Calculated properties

NbAl2 (P6222)
functional: PBEsol
average DOS within approximately ±0.2 eV of the Fermi level: 0.800 states/eV per atom

ZnAgZrC2 (I-4m2, No. 119), at 6 GPa
functional: LDA
average DOS within approximately ±0.2 eV of the Fermi level: 0.407 states/eV per atom

Cr2NbSi6 (C222, No. 21), +1% biaxial strain in the (001) plane
functional: LDA
average DOS within approximately ±0.2 eV of the Fermi level: 0.435 states/eV per atom

Sn2Ag3Ni3 (P-4m2, No. 115), -3% biaxial strain in the (110) plane
functional: PBEsol+SOC
average DOS within approximately ±0.2 eV of the Fermi level: 0.549 states/eV per atom

In2CaSi2 (P4mm, No. 99), +1% uniaxial strain along [001]
functional: r2SCAN
average DOS within approximately ±0.2 eV of the Fermi level: 0.140 states/eV per atom

fluorite-type CoSi2 (Fm-3m), -1.5% biaxial strain in the (111) plane
functional: PBEsol
average DOS within approximately ±0.2 eV of the Fermi level: 0.331 states/eV per atom
average electron speed at the Fermi level: 7.642 10⁵ m/s
E_strain: 6.622 meV atom⁻¹
mean biaxial stress (tension positive): -5.549 GPa

BiSrNO2 (I4/mcm, No. 140)
functional: r2SCAN
remark: doubtful
average DOS within approximately ±0.2 eV of the Fermi level: 0.346 states/eV per atom

Nb2SSe2Te (P3m1, No. 156)
functional: r2SCAN+D3(BJ)
average DOS within approximately ±0.2 eV of the Fermi level: 0.971 states/eV per atom

FePt2Ni (P4/mmm), -1% uniaxial strain along [001]
functional: PBEsol
average DOS within approximately ±0.2 eV of the Fermi level: 0.866 states/eV per atom
average electron speed at the Fermi level: 3.512 10⁵ m/s
spin polarization near the Fermi level: -53.46 %
largest local spin magnetic moment μ_spin: 3.095 μ_B
E_strain: 0.802 meV atom⁻¹
uniaxial stress σ (positive in tension): -1.855 GPa

WReS4 (P-6m2), at 3 GPa
functional: rev-vdW-DF2
average DOS within approximately ±0.2 eV of the Fermi level: 0.553 states/eV per atom
largest local spin magnetic moment μ_spin: 0.000 μ_B

Pd4SiGe (P-6m2, No. 187)
functional: PBE
average DOS within approximately ±0.2 eV of the Fermi level: 0.480 states/eV per atom

Re3C (Cmcm, No. 63)
functional: LDA (VWN)
average DOS within approximately ±0.2 eV of the Fermi level: 0.270 states/eV per atom

tetragonal RuTa
functional: LDA
average DOS within approximately ±0.2 eV of the Fermi level: 0.991 states/eV per atom
average electron speed at the Fermi level: 4.958 10⁵ m/s

VCoO4 (Cmmm, No. 65), -1% biaxial strain in the (010) plane
functional: PBEsol
average DOS within approximately ±0.2 eV of the Fermi level: 0.495 states/eV per atom
E_strain: 4.159 meV atom⁻¹
mean biaxial stress (tension positive): -7.154 GPa

BiSn (R-3m, No. 166)
functional: PBE
average DOS within approximately ±0.2 eV of the Fermi level: 0.604 states/eV per atom
average electron speed at the Fermi level: 11.45 10⁵ m/s
energy relative to the Cmce phase: 68.39 meV atom⁻¹

WNb3C2 (Cm, No. 8), +1% uniaxial strain along [001]
functional: r2SCAN
average DOS within approximately ±0.2 eV of the Fermi level: 0.388 states/eV per atom
E_strain: 1.519 meV atom⁻¹
uniaxial stress σ (positive in tension): 3.730 GPa